First-principles data

Crystal & Symmetry & Theory & Remark & Result \\
\hline
Hg2ZnCdSTe3 & #38 & HSE06 & - & hole effective mass (harmonic mean over directions) 0.142 m0; mixing energy relative to CdHg3STe3 and CdZn3STe3 in the Amm2 structure 0.852 meV/atom \\
CdBeGe2P4 & #82 & TM & - & hole effective mass (harmonic mean over directions) 0.254 m0 \\
CaHg3F8 & Pm-3m & r2SCAN & doubtful & hole effective mass (harmonic mean over directions) 2.555 m0 \\
Pb3Sb2S4Te2 & #166 & rVV10 & doubtful: the gap is so narrow that the bands may be inverted & hole effective mass (harmonic mean over directions) 0.105 m0 \\
Sr3Zn2O5 & Immm & PBEsol & doubtful: the gap is so narrow that the bands may be inverted & hole effective mass (harmonic mean over directions) 1.709 m0 \\
In2SSe2 & #109 & N12 & - & hole effective mass (harmonic mean over directions) 0.519 m0 \\
Ba6Se3Te2S & #12 & PBEsol & - & hole effective mass (harmonic mean over directions) 0.444 m0; shear modulus (VRH average) 21.23 GPa; Young's modulus (Voigt–Reuss–Hill average) 53.61 GPa; highest phonon frequency at q = 0 for the cell used in the calculation 180.3 cm-1; mixing energy relative to Ba2SeTe and Ba2SeS in the P4/mmm structure 0.343 meV/atom; polycrystalline Poisson's ratio ν (Hill average) 0.263 \\
Pb2HgMgP4 & #82 & HISS+SOC & - & hole effective mass (harmonic mean over directions) 0.125 m0 \\
CdMgSeTe & #9 & r2SCAN & - & hole effective mass (harmonic mean over directions) 0.398 m0 \\
InAl3Ca2O8 & #6 & PBEsol & doubtful & hole effective mass (harmonic mean over directions) 1.397 m0 \\
CsFeF6 & R-3m & HSE06 & - & hole effective mass (harmonic mean over directions) 6.015 m0 \\
Li2Tl2STe3 & C2 & EV93 & - & hole effective mass (harmonic mean over directions) 0.340 m0 \\
SnSc2Se2S2 & #8 & HISS & - & hole effective mass (harmonic mean over directions) 0.387 m0; mixing energy relative to Sc2SnSe4 and Sc2SnS4 in the C2/m structure -0.044 meV/atom \\
Mo2ScInO8 & #164 & PBEsol & - & hole effective mass (harmonic mean over directions) 1.385 m0; shear modulus (VRH average) 17.29 GPa; Young's modulus (Voigt–Reuss–Hill average) 44.99 GPa; stiffness matrix element C11 90.15 GPa; stiffness matrix element C12 44.53 GPa \\
GeZrSnO6 & #8 & r2SCAN+D3(BJ)-ATM & - & hole effective mass (harmonic mean over directions) 3.786 m0 \\
Zr2SnS6 & C2/m & r2SCAN & - & hole effective mass (harmonic mean over directions) 0.942 m0 \\
BaGe2Br6 & #12 & EV93 & doubtful & hole effective mass (harmonic mean over directions) 1.518 m0 \\
ScCuSe2 & #122 & SG4 & doubtful & hole effective mass (harmonic mean over directions) 1.467 m0 \\
Ga5P4As & #44 & r2SCAN+D3(BJ) & - & hole effective mass (harmonic mean over directions) 0.252 m0 \\
Hf2Zn2SO5 & #1 & HSE06 & - & hole effective mass (harmonic mean over directions) 1.335 m0; shear modulus (VRH average) 68.49 GPa; Young's modulus (Voigt–Reuss–Hill average) 181.2 GPa; highest phonon frequency at q = 0 for the cell used in the calculation 728.2 cm-1; mixing energy relative to ZnHfO3 and ZnHfS3 in the R3c structure 37.86 meV/atom; polycrystalline Poisson's ratio ν (Hill average) 0.323 \\
CdBeSi2P4 & #82 & LDA & - & hole effective mass (harmonic mean over directions) 0.300 m0 \\
OsVLiGe & #216 & MS-PBEl & - & hole effective mass (harmonic mean over directions) 0.530 m0 \\
TlK2CsF4 & #8 & r2SCAN-L & - & hole effective mass (harmonic mean over directions) 0.837 m0; mixing energy relative to Cs3TlF4 and K3TlF4 in the R3m structure 38.54 meV/atom \\
AlZn2AuTe4 & #121 & mBJ & - & hole effective mass (harmonic mean over directions) 0.406 m0 \\
Lu2B2O4SeS & #8 & r2SCAN & doubtful & hole effective mass (harmonic mean over directions) 0.739 m0 \\
Mg4GeSe5 & #87 & HISS & - & hole effective mass (harmonic mean over directions) 0.208 m0; shear modulus (VRH average) 44.88 GPa; Young's modulus (Voigt–Reuss–Hill average) 110.2 GPa; highest phonon frequency at q = 0 for the cell used in the calculation 237.9 cm-1; polycrystalline Poisson's ratio ν (Hill average) 0.228; speed of sound (longitudinal, polycrystalline) 5.319 km/s \\
I4BrCl & #1 & PBEsol+D3(BJ) & doubtful & hole effective mass (harmonic mean over directions) 1.900 m0 \\
ZnSrBaAs2 & #36 & PBEsol & - & hole effective mass (harmonic mean over directions) 0.232 m0; shear modulus (VRH average) 26.11 GPa; Young's modulus (Voigt–Reuss–Hill average) 65.43 GPa; polycrystalline Poisson's ratio ν (Hill average) 0.253; speed of sound (longitudinal, polycrystalline) 3.875 km/s \\
In2ScYN4 & #25 & LAK & doubtful & hole effective mass (harmonic mean over directions) 0.682 m0 \\
Ca5SeS3Te & #8 & WC & - & hole effective mass (harmonic mean over directions) 0.481 m0 \\
Ge5S2Se3 & I4/mmm & BEEF-vdW & doubtful: the gap is so narrow that the bands may be inverted & hole effective mass (harmonic mean over directions) 0.073 m0 \\
In5P4Sb & I-4 & PBEsol+D3(BJ) & - & hole effective mass (harmonic mean over directions) 0.101 m0 \\